Task: estimate the DFT-PBEsol result for Y₂ZnIn₃ (Cm).
Answer: average Y-site bond length (first coordination sphere) 3.400 Å

Q: What does DFT-r2SCAN give for Y₄GeO₈ (C2/m)?
A: The average Y-site bond length (first coordination sphere) is 2.276 Å.

Q: What does DFT-r2SCAN give for Y2PdSn3 (Cm)?
A: The average Y-site bond length (first coordination sphere) is 3.434 Å.